Computed values

We ran DFT-r2SCAN on a (11$\bar{2}$0)-oriented rhombohedral Sr$_{2}$CuO$_{2}$Br surface (space group R$\bar{3}$m) (4.0 Å thick film) and found that its electron affinity is 1.4 eV.
When tetragonal Y$_{4}$Ga$_{2}$N (space group I4/mmm) is calculated with vdW-DF3-opt2, the density of states N(E) averaged over approximately E$_{F}$ ± 0.2 eV is 0.549 states/eV per atom.
We ran optB88-vdW on tetragonal Zr$_{2}$CuAs$_{4}$ (space group P$\bar{4}$m2) and found that its density of states N(E) averaged over approximately E$_{F}$ ± 0.4 eV is 0.272 states/eV per atom.
When Co replacing Ni (site 1 of 2) in tetragonal Ni$_{2}$CuAl (space group I$\bar{4}$m2) (1/16 substitution) is calculated with DFT-PBEsol (remark: doubtful), the net magnetic moment of the simulation cell (spin only) is 0.467 μB and the largest local magnetic moment (spin contribution) is 0.357 μB.
We ran DFT-PBEsol on a (1 0 0)-oriented monoclinic AgPb$_{2}$ClBr$_{4}$ surface (space group C2/m) (5.9 Å thick film) and found that its electron affinity is 3.8 eV.
When Mo replacing Nb in rhombohedral VTa$_{2}$NbC$_{4}$ (space group R$\bar{3}$m) (1/4 substitution) is calculated with r2SCAN+rVV10, the ΔE$_{sub}$ is 1.4 eV.
When monoclinic ordered Mo$_{0.5}$W$_{0.5}$B$_{2}$ (space group Cm) is calculated with DFT-PBEsol, the computed band gap E$_{g}$ is 0.0 eV.
When Cd substituting for Al in V3Al2C (space group P4132) (1 in 8) is calculated with optB88-vdW, the density of states N(E) averaged over approximately E$_{F}$ ± 0.4 eV is 0.533 states/eV per atom.
When cubic Na$_{3}$NbSe$_{4}$ (space group I$\bar{4}$3m) is calculated with MS2 (remark: doubtful: it includes the strain energy of another functional's geometry), the ΔH$_{f}$ is -1.0 eV/atom.
We ran DFT-r2SCAN on B replacing C (site 2 of 2) in monoclinic Si$_{7}$C (space group Cm) (1/4 substitution) and found that its density of states N(E) averaged over approximately E$_{F}$ ± 0.4 eV is 0.094 states/eV per atom.
When I substituting for Se (site 5 of 5) in Hf3Pt2Se10 (space group C2/m) (3.33% I) is calculated with HSE06+D3(BJ), the computed largest spacing between adjacent energy levels near the Fermi level is 0.507 eV and the computed occupied-unoccupied gap is 0.000 eV.
We ran DFT-r2SCAN on the (110) surface of MnCoPtAl (space group F-43m) (6.3 Å film) and found that its γ$_{surf}$ is 2.1 J/m2.
When orthorhombic La$_{3}$Pt$_{4}$Cd$_{4}$ (space group Immm) is calculated with DFT-r2SCAN, the volume is 23 Å3/atom.
When a neutral Zn interstitial in rhombohedral SrMg$_{4}$AgZn$_{2}$ (space group R$\bar{3}$m) (32-atom host supercell, chemical potentials taken from the elemental phases) is calculated with DFT (LDA) (remark: doubtful: it includes the strain energy of another functional's geometry), the ΔE$_{f}$ is -0.6 eV.
We ran DFT (LDA) on monoclinic CdAs$_{4}$ (space group P2$_{1}$/c) and found that its density of states N(E) averaged over approximately E$_{F}$ ± 0.4 eV is 0.122 states/eV per atom.
We ran DFT-PBEsol on WMoGe2Si2 (space group P4/mmm) and found that its compression modulus is 205 GPa.
We ran DFT-PBEsol on Te replacing Cd in zinc-blende CdSe (space group F$\bar{4}$3m) (12.5% Te doping) and found that its computed occupied-unoccupied gap is 0.000 eV.
When neutral antisite In on the Te sublattice in orthorhombic In$_{2}$STe$_{2}$ (space group Fdd2) (supercell size: 30 atoms) is calculated with DFT-HSE06, the computed largest spacing between adjacent energy levels near the Fermi level is 0.480 eV and the computed occupied-unoccupied gap is 0.000 eV.
We ran DFT-HSE06 on Heusler DyAu2In and found that its density of states N(E) averaged over approximately E$_{F}$ ± 0.2 eV is 1.802 states/eV per atom, its spin polarization near the Fermi level is -83.65 % and its largest local magnetic moment (spin contribution) is 5.023 μB.
We ran PET-OMAD-S (machine-learned potential) on orthorhombic LaIrAl (space group Pnma) (remark: without LO-TO splitting) and found that its highest optical phonon frequency at Γ is 272 cm^-1.
We ran PET-MAD-S 1.6 (machine-learned potential) on BaMgCdPAs (space group Cmc21) and found that its ΔH$_{f}$ is -0.9 eV/atom.
When a neutral interstitial H atom in orthorhombic ScAl$_{2}$ (space group Cmmm) (supercell size: 72 atoms) is calculated with MVS, the density of states N(E) averaged over approximately E$_{F}$ ± 0.4 eV is 0.338 states/eV per atom.
We ran DFT (LDA) on a neutral Ga vacancy (site 4 of 7) in Ga7N2P2As3 (space group P1) (28-atom cell, from the pure elements) (remark: doubtful: it includes the strain energy of another functional's geometry) and found that its ΔE$_{f}$ is 3.0 eV.
We ran DFT-HSE06 on PbSO (space group P213) and found that its computed band gap E$_{g}$ is 0.0 eV.
When a (110)-oriented film of FeSi (~14 Å thick, outermost Fe replaced by Ru) is calculated with rev-vdW-DF2, the WF is 5.1 eV.
We ran rev-vdW-DF2 on monoclinic ordered Sb$_{2}$Se$_{0.5}$Te$_{2.5}$ (space group P2/m) and found that its volume is 32 Å3/atom.
We ran DFT-PBEsol on tetragonal LaCuNiGe$_{2}$ (space group P4/nmm) (remark: without LO-TO splitting) and found that its highest optical phonon frequency at Γ is 256 cm^-1.
We ran v2-sregTM on a (1 1 0)-oriented tetragonal TaNb$_{2}$Mo$_{3}$ surface (space group P4/mmm) (9.0 Å thick film) and found that its density of states N(E) averaged over approximately E$_{F}$ ± 0.2 eV is 0.902 states/eV per atom.
When BaSrIrGa (space group Cm) is calculated with DFT (LDA), the density of states N(E) averaged over approximately E$_{F}$ ± 0.4 eV is 0.764 states/eV per atom.
When a neutral Au interstitial in tetragonal BaMg$_{2}$Au$_{2}$ (space group I4/mmm) (supercell size: 25 atoms) is calculated with DFT-HSE06, the density of states N(E) averaged over approximately E$_{F}$ ± 0.4 eV is 0.434 states/eV per atom.
When Al substituting for Pt (11-fold site) in LaPt6Ge3Si (space group P-6m2) (1 in 18) is calculated with DFT-HSE06, the density of states N(E) averaged over approximately E$_{F}$ ± 0.4 eV is 0.307 states/eV per atom.
We ran PET-OMAD-S (machine-learned potential) on a neutral Os vacancy defect in B2 OsSi (supercell size: 32 atoms, chemical potential limit: Si-rich) and found that its ΔE$_{f}$ is 0.9 eV.